Relaxed structures from a DFT study of these cases, among others:
- MoF6 adsorbed on a full inhibitor layer of butanal (bound by butanal → C4H7O* + ½ H2; 5.9 per nm²) on bare Mo(110)
- the reaction [C4H7O]* + MoF6 → F* + [C4H7O]MoF5* at a full inhibitor layer of butanal (bound by butanal → C4H7O* + ½ H2; 5.9 per nm²) on bare Mo(110)
- the reaction MoF6 → MoF5* + F* at a full inhibitor layer of butanal (bound by butanal → C4H7O* + ½ H2; 5.9 per nm²) on bare Mo(110)
- the reaction MoF6 → MoF4* + F* + F* at a full inhibitor layer of butanal (bound by butanal → C4H7O* + ½ H2; 5.9 per nm²) on bare Mo(110)
- MoF6 adsorbed on a full inhibitor layer of butanal (bound by butanal → C4H7O* + ½ H2; 5.9 per nm²), less one molecule per cell, on bare Mo(110)
- the reaction MoF6 → MoF4* + F* + F* at a full inhibitor layer of butanal (bound by butanal → C4H7O* + ½ H2; 5.9 per nm²), less one molecule per cell, on bare Mo(110)
- the reaction MoF6 → MoF6* (between the inhibitors) at a full inhibitor layer of butanal (bound by butanal → C4H7O* + ½ H2; 5.9 per nm²), less one molecule per cell, on bare Mo(110)
- the reaction MoF6 → MoF5* + F* at a full inhibitor layer of butanal (bound by butanal → C4H7O* + ½ H2; 5.9 per nm²), less one molecule per cell, on bare Mo(110)

They can include metastable forms and reference structures, such as a clean host or a free molecule. Learned potentials proposed many of the starting structures, and made any amorphous part.

A slab (C36F6H63Mo89O9), relaxed in r2SCAN+rVV10 with the first 44 atoms held:
203
Lattice="12.9631 0 0 -6.1003 11.8623 0 0 0 30" pbc="T T F"
Mo 6.482 0 6
Mo 9.15 0.539 6
Mo 11.819 1.078 6
Mo 1.525 1.618 6
Mo 4.194 2.157 6
Mo 6.863 2.696 6
Mo 9.532 3.235 6
Mo -0.762 3.774 6
Mo 1.906 4.314 6
Mo 4.575 4.853 6
Mo 7.244 5.392 6
Mo -3.05 5.931 6
Mo -0.381 6.47 6
Mo 2.288 7.01 6
Mo 4.957 7.549 6
Mo 7.625 8.088 6
Mo -2.669 8.627 6
Mo 0 9.166 6
Mo 2.669 9.706 6
Mo 5.338 10.245 6
Mo -4.957 10.784 6
Mo -2.288 11.323 6
Mo 0 0 8.223
Mo 2.669 0.539 8.223
Mo 5.338 1.078 8.223
Mo 8.007 1.618 8.223
Mo 10.676 2.157 8.223
Mo 0.381 2.696 8.223
Mo 3.05 3.235 8.223
Mo 5.719 3.774 8.223
Mo 8.388 4.314 8.223
Mo -1.906 4.853 8.223
Mo 0.763 5.392 8.223
Mo 3.431 5.931 8.223
Mo 6.1 6.47 8.223
Mo 8.769 7.01 8.223
Mo -1.525 7.549 8.223
Mo 1.144 8.088 8.223
Mo 3.813 8.627 8.223
Mo 6.482 9.166 8.223
Mo -3.813 9.706 8.223
Mo -1.144 10.245 8.223
Mo 1.525 10.784 8.223
Mo 4.194 11.323 8.223
Mo 11.814 1.07 10.443
Mo 1.517 1.59 10.417
Mo 4.178 2.162 10.432
Mo 9.544 3.234 10.381
Mo 1.901 4.303 10.449
Mo 2.289 7.031 10.431
Mo 7.627 8.09 10.448
Mo 0.002 9.189 10.409
Mo 5.318 10.238 10.445
Mo -4.958 10.763 10.404
Mo 9.131 0.521 10.494
Mo 6.86 2.685 10.501
Mo -0.751 3.77 10.469
Mo 4.599 4.854 10.494
Mo 7.25 5.395 10.49
Mo 9.91 5.918 10.464
Mo -0.374 6.463 10.494
Mo 4.965 7.547 10.491
Mo -2.664 8.611 10.477
Mo 2.678 9.724 10.464
Mo -2.298 11.328 10.459
Mo 0.371 11.861 10.468
Mo -0.042 0.082 12.54
Mo 10.634 2.18 12.535
Mo 2.661 0.535 12.563
Mo 7.951 1.744 12.615
Mo 2.969 3.144 12.554
Mo 8.461 4.262 12.643
Mo 3.41 5.893 12.587
Mo -1.443 7.608 12.581
Mo 1.162 8.02 12.63
Mo 6.521 9.137 12.608
Mo -3.817 9.685 12.642
Mo -1.168 10.174 12.629
Mo 5.255 1.045 12.721
Mo 0.388 2.703 12.684
Mo 5.568 3.795 12.707
Mo -1.961 4.761 12.693
Mo 0.817 5.421 12.682
Mo 6.302 6.547 12.73
Mo 8.757 7.003 12.713
Mo 3.806 8.584 12.665
Mo 1.535 10.721 12.676
Mo 4.238 11.385 12.757
O 7.048 0.469 14.018
O 3.862 4.294 14.055
O -2.419 6.44 14.069
O -0.227 4.323 14.208
O 3.797 7.176 14.233
O 10.574 0.972 14.313
O 6.244 5.107 14.263
O -4.007 8.479 14.328
O 3.003 10.614 14.288
C 11.77 0.325 14.543
C 0 1.17 14.492
C 2.581 7.791 14.528
H -0.45 10.436 14.49
C 7.553 4.766 14.609
C 1.39 6.959 14.616
C -1.096 11.388 14.646
H -0.345 2.191 14.725
H 6.775 2.855 14.706
C 7.769 3.325 14.674
H 1.702 5.904 14.746
C 7.778 9.095 14.651
C 5.885 0.641 14.763
C 6.574 8.315 14.77
H 6.808 7.254 14.947
H 2.04 1.381 14.993
H -4.67 11.609 15.167
H 2.687 8.575 15.273
H 4.65 9.175 15.288
H -5.065 9.923 15.344
H 5.628 11.424 15.319
C 1.18 0.791 15.354
C 3.919 4.321 15.435
H 7.973 5.421 15.369
C -2.707 6.17 15.386
H -2.88 10.472 15.419
C 0.162 4.226 15.533
H 10.005 5.128 15.525
H 0.078 8.4 15.504
H 5.977 1.28 15.637
H 8.725 1.67 15.638
H 3.806 2.273 15.637
C 3.002 10.91 15.615
H 9.682 3.107 15.659
H 1.244 4.224 15.663
H -0.452 6.752 15.668
C 0.429 7.383 15.71
C 8.655 2.752 15.767
H 4.013 5.325 15.828
C 5.56 8.848 15.783
C -2.109 11.171 15.751
H 3.49 0.251 15.965
H 3.946 11.276 15.991
H 1.029 10.384 16.059
C 3.877 3.216 16.173
H -2.494 8.071 16.243
H 5.987 9.739 16.257
H -1.727 4.007 16.391
C -2.711 7.022 16.405
C 1.975 10.745 16.447
H 4.974 6.881 16.463
C -0.663 4.089 16.568
C 0.992 1.019 16.842
C 5.208 7.858 16.885
H -0.964 9.709 16.901
H 0.862 2.078 17.048
C 1.036 7.311 17.109
C -1.495 10.652 17.052
H 0.112 0.487 17.208
C 8.11 3.055 17.162
H 1.863 8.014 17.23
H 7.075 2.711 17.255
H 1.419 6.307 17.311
H 1.844 0.655 17.416
H 8.114 4.124 17.381
H 4.338 8.204 17.449
H 7.783 6.217 17.46
H -0.788 11.37 17.471
H 6.027 7.742 17.593
C 3.974 3.166 17.663
C -3.065 6.563 17.786
F -4.916 10.094 17.84
H -2.279 10.482 17.791
H 9.931 0.46 17.931
H 4.753 2.441 17.933
H 8.698 2.549 17.931
H 10.114 5.495 17.891
H 0.287 7.543 17.87
H 8.184 7.869 17.91
C 2.051 11.063 17.909
C -0.239 4.111 18.002
H 5.209 4.919 18
H 7.45 0.018 18.129
H 3.053 2.725 18.067
H 0.841 3.942 18.085
H 3.479 5.234 18.128
C 8.428 6.827 18.099
C 4.259 4.499 18.34
H 4.153 10.626 18.285
H -0.409 5.125 18.385
C 3.433 11.434 18.43
H -2.446 7.09 18.518
H 1.661 10.208 18.476
H -0.863 2.096 18.585
H 10.875 3.347 18.826
C -1.018 3.134 18.881
H 8.19 6.607 19.141
H 4.312 4.378 19.421
F 6.519 11.55 19.434
H 3.397 11.65 19.498
F -3.808 11.776 19.55
Mo -5.026 10.363 19.72
F 6.722 8.952 19.82
H -0.716 3.229 19.924
F -3.595 9.176 19.905
F -5.12 10.635 21.546

A slab (C36H63Mo88O9), relaxed in r2SCAN+rVV10 with the first 44 atoms held:
196
Lattice="12.9631 0 0 -6.1003 11.8623 0 0 0 27.5" pbc="T T F"
Mo 6.482 0 6
Mo 9.15 0.539 6
Mo 11.819 1.078 6
Mo 1.525 1.618 6
Mo 4.194 2.157 6
Mo 6.863 2.696 6
Mo 9.532 3.235 6
Mo -0.762 3.774 6
Mo 1.906 4.314 6
Mo 4.575 4.853 6
Mo 7.244 5.392 6
Mo -3.05 5.931 6
Mo -0.381 6.47 6
Mo 2.288 7.01 6
Mo 4.957 7.549 6
Mo 7.625 8.088 6
Mo -2.669 8.627 6
Mo 0 9.166 6
Mo 2.669 9.706 6
Mo 5.338 10.245 6
Mo -4.957 10.784 6
Mo -2.288 11.323 6
Mo 0 0 8.223
Mo 2.669 0.539 8.223
Mo 5.338 1.078 8.223
Mo 8.007 1.618 8.223
Mo 10.676 2.157 8.223
Mo 0.381 2.696 8.223
Mo 3.05 3.235 8.223
Mo 5.719 3.774 8.223
Mo 8.388 4.314 8.223
Mo -1.906 4.853 8.223
Mo 0.763 5.392 8.223
Mo 3.431 5.931 8.223
Mo 6.1 6.47 8.223
Mo 8.769 7.01 8.223
Mo -1.525 7.549 8.223
Mo 1.144 8.088 8.223
Mo 3.813 8.627 8.223
Mo 6.482 9.166 8.223
Mo -3.813 9.706 8.223
Mo -1.144 10.245 8.223
Mo 1.525 10.784 8.223
Mo 4.194 11.323 8.223
Mo 11.814 1.069 10.446
Mo 1.518 1.593 10.415
Mo 4.183 2.161 10.429
Mo 9.546 3.235 10.387
Mo 1.901 4.299 10.448
Mo 2.29 7.03 10.432
Mo 7.626 8.091 10.444
Mo 0.003 9.184 10.416
Mo 5.314 10.238 10.438
Mo -4.961 10.769 10.396
Mo -2.293 11.329 10.447
Mo 9.129 0.523 10.49
Mo 6.862 2.687 10.508
Mo -0.755 3.77 10.473
Mo 4.601 4.856 10.496
Mo 7.253 5.394 10.496
Mo 9.909 5.918 10.474
Mo -0.377 6.458 10.501
Mo 4.966 7.545 10.487
Mo -2.664 8.611 10.472
Mo 2.674 9.72 10.461
Mo 0.372 11.86 10.47
Mo 2.67 0.525 12.542
Mo 10.632 2.184 12.538
Mo -0.05 0.096 12.558
Mo 7.96 1.734 12.615
Mo 2.974 3.135 12.552
Mo 3.419 5.898 12.572
Mo -1.448 7.611 12.594
Mo 6.503 9.151 12.586
Mo -3.809 9.709 12.611
Mo -1.168 10.173 12.63
Mo 5.251 1.044 12.726
Mo 0.394 2.686 12.696
Mo 5.569 3.796 12.707
Mo 8.47 4.272 12.669
Mo -1.984 4.765 12.725
Mo 0.82 5.407 12.672
Mo 6.307 6.55 12.732
Mo 8.748 7.024 12.702
Mo 1.155 7.993 12.656
Mo 3.773 8.601 12.684
Mo 1.538 10.706 12.667
Mo 4.242 11.373 12.745
O 7.095 0.451 14.026
O 3.852 4.303 14.059
O -2.384 6.46 14.138
O -0.221 4.315 14.208
O 3.838 7.149 14.231
O 10.516 0.948 14.31
O 6.229 5.112 14.277
O -4.018 8.553 14.3
O 3.039 10.533 14.283
C 11.716 0.287 14.523
C -0.069 1.17 14.54
C 2.604 7.746 14.515
H -0.451 10.442 14.526
C 7.536 4.762 14.62
C 1.427 6.886 14.622
C 7.75 9.164 14.591
C -1.075 11.404 14.642
C 5.916 0.661 14.743
H 6.767 2.839 14.692
C 7.754 3.322 14.684
H 1.752 5.836 14.749
C 6.576 8.331 14.728
H -0.466 2.161 14.8
H 6.893 7.281 14.849
H -4.451 11.838 14.959
H 2.692 8.515 15.279
H -5.116 10.011 15.27
H 5.566 11.372 15.282
C 1.104 0.805 15.428
H 1.793 1.655 15.399
C 3.897 4.306 15.43
H 7.949 5.408 15.394
H 3.827 2.259 15.543
C 0.143 4.155 15.521
C -2.722 6.438 15.465
H 4.607 8.854 15.525
H -2.846 10.507 15.469
H 6.021 1.283 15.628
H 8.848 1.731 15.636
H 0.197 8.335 15.601
C 3.03 10.822 15.605
H 1.217 4.033 15.666
H -0.391 6.701 15.728
C 8.621 2.784 15.808
H 9.591 3.287 15.803
H 3.973 5.302 15.85
H 9.816 5.492 15.77
C 0.512 7.298 15.759
C -2.091 11.244 15.755
H 3.486 0.326 15.895
H -2.135 8.372 15.889
C 5.629 8.716 15.86
H 1.036 10.363 16.023
H 3.981 11.154 15.997
C 3.867 3.174 16.129
H -1.775 4.182 16.315
C -2.572 7.467 16.295
H 5.946 9.684 16.265
C 1.989 10.684 16.426
C -0.719 4.088 16.532
H 5.415 6.694 16.58
C 0.789 0.45 16.879
C 5.655 7.682 16.98
H -0.933 9.889 17.022
H 6.963 11.467 16.957
C 1.165 7.152 17.133
C -1.467 10.84 17.092
H 6.998 2.372 17.19
C 7.935 2.936 17.166
H 2.063 7.769 17.224
H 1.452 6.112 17.307
H 1.7 0.182 17.421
H 0.33 1.298 17.387
H 7.689 3.977 17.384
H 6.648 7.625 17.436
H -0.758 11.594 17.437
C 3.904 3.052 17.616
H 8.366 6.064 17.666
C -2.979 7.498 17.73
H 4.932 7.918 17.765
H 9.909 0.397 17.921
H 4.685 2.33 17.888
H 0.475 7.446 17.929
H -3.632 8.37 17.881
H -2.241 10.729 17.857
C 2.057 10.976 17.894
H 2.968 2.584 17.956
H 8.566 2.557 17.975
H 0.703 3.606 18.048
C -0.336 3.944 17.97
H 5.099 4.793 18.093
H 3.362 5.091 18.149
H 9.916 5.365 18.129
H 1.354 11.785 18.131
C 9.282 6.248 18.232
H 4.163 10.561 18.25
H 11.628 2.027 18.274
C 4.138 4.354 18.369
H -2.095 7.703 18.35
H 1.682 10.106 18.449
C 3.435 11.36 18.417
H -0.367 4.932 18.45
C -1.272 3.012 18.74
H 10.678 3.419 18.765
H 9.01 6.344 19.284
H 4.14 4.183 19.446
H 3.398 11.563 19.489
H -0.942 2.881 19.772

A slab (C36F6H63Mo89O9, net moment 0.9 μB), relaxed in r2SCAN+rVV10 with the first 44 atoms held:
203
Lattice="12.9631 0 0 -6.1003 11.8623 0 0 0 30" pbc="T T F"
Mo 6.482 0 6
Mo 9.15 0.539 6
Mo 11.819 1.078 6
Mo 1.525 1.618 6
Mo 4.194 2.157 6
Mo 6.863 2.696 6
Mo 9.532 3.235 6
Mo -0.762 3.774 6
Mo 1.906 4.314 6
Mo 4.575 4.853 6
Mo 7.244 5.392 6
Mo -3.05 5.931 6
Mo -0.381 6.47 6
Mo 2.288 7.01 6
Mo 4.957 7.549 6
Mo 7.625 8.088 6
Mo -2.669 8.627 6
Mo 0 9.166 6
Mo 2.669 9.706 6
Mo 5.338 10.245 6
Mo -4.957 10.784 6
Mo -2.288 11.323 6
Mo 0 0 8.223
Mo 2.669 0.539 8.223
Mo 5.338 1.078 8.223
Mo 8.007 1.618 8.223
Mo 10.676 2.157 8.223
Mo 0.381 2.696 8.223
Mo 3.05 3.235 8.223
Mo 5.719 3.774 8.223
Mo 8.388 4.314 8.223
Mo -1.906 4.853 8.223
Mo 0.763 5.392 8.223
Mo 3.431 5.931 8.223
Mo 6.1 6.47 8.223
Mo 8.769 7.01 8.223
Mo -1.525 7.549 8.223
Mo 1.144 8.088 8.223
Mo 3.813 8.627 8.223
Mo 6.482 9.166 8.223
Mo -3.813 9.706 8.223
Mo -1.144 10.245 8.223
Mo 1.525 10.784 8.223
Mo 4.194 11.323 8.223
Mo 11.813 1.072 10.44
Mo 1.518 1.592 10.413
Mo 4.179 2.161 10.43
Mo 9.543 3.235 10.389
Mo 1.9 4.298 10.446
Mo 2.293 7.032 10.436
Mo 7.624 8.092 10.444
Mo 0.004 9.185 10.413
Mo 5.314 10.237 10.441
Mo -4.958 10.769 10.397
Mo 9.129 0.521 10.49
Mo 6.862 2.687 10.504
Mo -0.754 3.768 10.473
Mo 4.601 4.858 10.498
Mo 7.251 5.395 10.5
Mo 9.906 5.916 10.467
Mo -0.373 6.46 10.498
Mo 4.967 7.546 10.495
Mo -2.664 8.611 10.471
Mo 2.675 9.719 10.461
Mo -2.295 11.329 10.453
Mo 0.369 11.861 10.466
Mo -0.043 0.09 12.538
Mo 10.624 2.178 12.545
Mo 2.665 0.531 12.561
Mo 7.957 1.733 12.619
Mo 2.969 3.139 12.55
Mo 3.42 5.898 12.573
Mo -1.444 7.601 12.584
Mo 6.517 9.156 12.59
Mo -3.81 9.696 12.619
Mo -1.16 10.165 12.631
Mo 5.253 1.043 12.711
Mo 0.383 2.696 12.682
Mo 5.566 3.792 12.71
Mo 8.455 4.264 12.668
Mo -1.976 4.756 12.715
Mo 0.82 5.412 12.679
Mo 6.304 6.56 12.745
Mo 8.761 7.005 12.705
Mo 1.154 7.99 12.661
Mo 3.758 8.619 12.702
Mo 1.534 10.707 12.663
Mo 4.248 11.382 12.736
O 7.07 0.445 14.017
O 3.859 4.29 14.05
O -2.424 6.443 14.074
O -0.238 4.314 14.185
O 3.859 7.141 14.219
O 3.057 10.508 14.238
O 10.546 0.938 14.315
O 6.234 5.104 14.265
O -3.995 8.51 14.295
C 11.752 0.301 14.534
C -0.034 1.173 14.493
C 2.627 7.734 14.518
H -0.469 10.427 14.488
C 7.53 4.741 14.634
C 1.444 6.882 14.623
C 7.788 9.119 14.621
C -1.1 11.392 14.634
C 5.898 0.632 14.745
H -0.406 2.178 14.746
H 6.734 2.833 14.684
C 7.729 3.301 14.686
H 1.768 5.828 14.729
C 6.596 8.319 14.724
H 6.885 7.256 14.833
H 1.966 1.507 15.046
H -4.588 11.68 15.055
C 1.164 0.814 15.34
H 2.721 8.498 15.286
H -5.062 9.936 15.329
H 5.624 11.393 15.304
C 3.91 4.309 15.432
H 7.942 5.382 15.412
C -2.709 6.354 15.424
C 0.114 4.184 15.519
H 4.642 8.887 15.521
H -2.856 10.464 15.472
H 5.985 1.274 15.616
H 8.792 1.678 15.623
H 3.769 2.264 15.594
C 3.039 10.781 15.578
H 1.192 4.142 15.677
H 9.849 5.39 15.691
H 0.246 8.324 15.654
C 8.582 2.733 15.805
H 9.561 3.219 15.81
H 4.024 5.308 15.834
H -0.351 6.691 15.771
C 0.558 7.283 15.789
C -2.102 11.203 15.754
H 3.47 0.278 15.92
H -2.101 8.266 15.918
C 5.659 8.72 15.861
H 1.024 10.376 15.923
H 3.995 11.069 15.988
C 3.849 3.193 16.153
H -1.812 4.046 16.274
C -2.508 7.334 16.295
H 6.011 9.667 16.285
C 1.97 10.668 16.363
C -0.757 4.064 16.515
H 5.362 6.702 16.571
C 0.956 0.884 16.841
C 5.668 7.673 16.967
H -0.903 9.845 16.977
H 0.72 1.904 17.135
C 1.248 7.114 17.141
C -1.457 10.782 17.075
H 0.144 0.233 17.168
H 6.94 2.352 17.176
C 7.895 2.885 17.162
H 2.155 7.719 17.218
H 1.53 6.07 17.298
H 1.845 0.567 17.382
H 7.686 3.929 17.399
H 6.668 7.577 17.394
H -0.762 11.543 17.431
C 3.911 3.102 17.642
F -4.583 9.922 17.732
H 8.392 6.063 17.761
C -2.772 7.255 17.758
H 4.995 7.946 17.783
H -2.224 10.635 17.835
C 1.995 10.942 17.834
H 4.65 2.335 17.908
H 9.916 0.263 17.962
H 8.511 2.47 17.963
H 2.962 2.691 18.012
C -0.402 4.014 17.966
H 9.864 5.109 17.98
H 0.585 7.406 17.959
H -3.282 8.173 18.049
H 1.32 11.781 18.046
H 0.674 3.848 18.087
H 5.213 4.786 18.058
H 3.497 5.175 18.162
C 9.382 6.058 18.224
H -1.812 7.296 18.292
H 4.059 10.407 18.26
H 11.931 1.966 18.4
C 4.239 4.4 18.365
H -0.599 5.005 18.395
H 1.544 10.088 18.355
C 3.368 11.236 18.414
H 10.689 3.187 18.683
C -1.204 2.981 18.758
F 6.301 10.7 19.114
H 9.235 6.094 19.303
H 4.264 4.241 19.443
H 3.306 11.411 19.488
F 7.369 8.339 19.594
Mo -4.957 10.096 19.62
F -4.268 11.836 19.597
H -0.935 3.012 19.814
F -3.213 9.544 20.006
F 7.564 10.213 21.428

A slab (C36H63Mo88O9), relaxed in r2SCAN+rVV10 with the first 44 atoms held:
196
Lattice="12.9631 0 0 -6.1003 11.8623 0 0 0 27.5" pbc="T T F"
Mo 6.482 0 6
Mo 9.15 0.539 6
Mo 11.819 1.078 6
Mo 1.525 1.618 6
Mo 4.194 2.157 6
Mo 6.863 2.696 6
Mo 9.532 3.235 6
Mo -0.762 3.774 6
Mo 1.906 4.314 6
Mo 4.575 4.853 6
Mo 7.244 5.392 6
Mo -3.05 5.931 6
Mo -0.381 6.47 6
Mo 2.288 7.01 6
Mo 4.957 7.549 6
Mo 7.625 8.088 6
Mo -2.669 8.627 6
Mo 0 9.166 6
Mo 2.669 9.706 6
Mo 5.338 10.245 6
Mo -4.957 10.784 6
Mo -2.288 11.323 6
Mo 0 0 8.223
Mo 2.669 0.539 8.223
Mo 5.338 1.078 8.223
Mo 8.007 1.618 8.223
Mo 10.676 2.157 8.223
Mo 0.381 2.696 8.223
Mo 3.05 3.235 8.223
Mo 5.719 3.774 8.223
Mo 8.388 4.314 8.223
Mo -1.906 4.853 8.223
Mo 0.763 5.392 8.223
Mo 3.431 5.931 8.223
Mo 6.1 6.47 8.223
Mo 8.769 7.01 8.223
Mo -1.525 7.549 8.223
Mo 1.144 8.088 8.223
Mo 3.813 8.627 8.223
Mo 6.482 9.166 8.223
Mo -3.813 9.706 8.223
Mo -1.144 10.245 8.223
Mo 1.525 10.784 8.223
Mo 4.194 11.323 8.223
Mo 4.178 2.175 10.4
Mo 9.538 3.237 10.409
Mo 4.586 4.855 10.449
Mo 9.919 5.915 10.449
Mo 2.306 7.012 10.433
Mo 4.965 7.539 10.427
Mo 0.018 9.181 10.45
Mo 5.321 10.238 10.43
Mo -4.965 10.763 10.432
Mo -2.291 11.325 10.429
Mo 0.368 11.856 10.449
Mo 9.128 0.535 10.482
Mo 11.827 1.075 10.487
Mo 1.514 1.609 10.481
Mo 6.856 2.704 10.458
Mo -0.777 3.757 10.485
Mo 1.873 4.29 10.492
Mo 7.256 5.402 10.482
Mo -0.36 6.486 10.501
Mo 7.614 8.081 10.471
Mo -2.677 8.617 10.483
Mo 2.665 9.681 10.485
Mo 2.663 0.501 12.524
Mo 0.815 5.431 12.549
Mo 5.301 1.073 12.568
Mo 8.024 1.591 12.587
Mo 10.632 2.183 12.566
Mo 3.129 3.302 12.612
Mo 5.629 3.72 12.613
Mo 8.35 4.292 12.591
Mo 3.422 5.96 12.55
Mo -1.447 7.646 12.576
Mo 3.734 8.605 12.585
Mo 6.466 9.052 12.587
Mo -3.77 9.744 12.603
Mo -1.15 10.239 12.637
Mo 12.91 0.05 12.656
Mo -2.082 4.812 12.667
Mo 6.112 6.471 12.703
Mo 8.864 7.025 12.712
Mo 1.524 10.707 12.668
Mo 4.264 11.339 12.736
Mo 0.478 2.552 12.873
Mo 1.095 8.008 12.94
O -0.332 4.369 14.029
O 6.789 4.708 14.108
O -2.434 6.487 14.104
O 3.164 10.123 14.147
O 7.53 0.398 14.218
O 10.386 0.926 14.312
O 2.077 2.823 14.347
O -4.171 8.597 14.264
C -0.873 11.679 14.545
C 11.529 0.189 14.581
C 6.264 0.819 14.592
C 6.54 7.864 14.628
C 7.487 8.972 14.559
H -0.399 10.651 14.616
C -0.17 0.937 14.727
H 7.139 6.943 14.778
O 0.987 7.972 14.875
H -0.429 1.978 14.986
H 3.468 0.847 15.2
H 7.419 9.742 15.323
H -2.711 10.959 15.341
H 5.241 11.264 15.312
H 6.272 1.598 15.353
H 8.446 3.226 15.43
C -0.441 4.652 15.363
C -2.829 6.51 15.42
H -4.794 11.355 15.371
C 6.844 4.549 15.465
H 4.642 7.298 15.487
C 2.989 10.038 15.508
C -2.054 11.823 15.483
C 2.21 3.163 15.642
H 5.016 9.002 15.565
H 4.303 3.33 15.731
H 0.197 5.469 15.686
H 9.489 5.674 15.679
C 5.456 8.009 15.678
C 0.789 0.365 15.771
H 2.908 9.017 15.847
H 11.046 3.243 15.886
H -1.895 8.297 15.907
H 9.075 0.21 16.033
H 1.576 1.089 15.955
H 6.092 5.127 15.996
C 7.76 3.79 16.067
C 1.137 7.595 16.142
H 1.27 3.204 16.185
C -1.254 4.04 16.221
C 3.364 3.381 16.282
H 1.824 6.757 16.297
C -2.52 7.484 16.266
C 2.9 11.047 16.375
H -0.11 9.065 16.89
C 4.429 0.085 16.955
H 6.373 10.989 17.047
C 0.134 0.022 17.109
H 5.005 0.992 17.129
C 5.969 7.868 17.111
C 0.52 8.221 17.156
H 6.426 6.89 17.281
H 6.724 8.623 17.333
H -4.152 9.4 17.252
H -1.056 11.1 17.273
H 12.457 0.838 17.45
H 3.54 0.123 17.588
H 7.563 1.507 17.551
C 7.906 3.652 17.55
C -1.311 4.477 17.65
H 3.986 5.718 17.552
H 9.042 6.873 17.741
C -3.071 7.559 17.653
C 3.393 3.642 17.756
H 8.973 3.627 17.792
H -0.613 5.31 17.789
H 5.154 7.987 17.832
C 2.664 10.791 17.831
H -2.304 4.89 17.861
H -5.209 11.701 17.876
H 6.159 2.464 18.016
H 5.309 4.629 17.955
C -3.493 8.981 18.016
H 2.692 9.715 18.022
C 7.244 2.392 18.106
H 2.366 3.789 18.108
H 7.5 4.536 18.054
C 4.256 4.84 18.14
H -2.618 9.629 18.084
H 1.648 11.119 18.091
H 3.768 2.758 18.29
H -2.33 7.221 18.388
H 9.775 0.721 18.523
H 11.24 2.539 18.542
H -0.013 2.954 18.503
H 1.577 5.947 18.476
C 0.628 7.897 18.609
H 4.669 11.131 18.596
C -1.015 3.363 18.651
H 2.701 7.285 18.687
C 3.657 11.512 18.74
C 1.718 6.907 18.978
H -0.341 7.525 18.97
H -4.013 9.014 18.976
H 7.49 2.243 19.16
H 4.151 5.09 19.198
H 0.785 8.832 19.161
H -1.084 3.73 19.677
H 3.391 11.389 19.792
H 1.732 6.722 20.053
